Calculated properties

CsNbTe3 (space group C222_1), treated as non-magnetic by r2SCAN+rVV10 => formation energy per atom -0.80 eV/atom
Fe3Rh7 (space group Cmmm) by DFT (r2SCAN) => formation energy per atom -0.10 eV/atom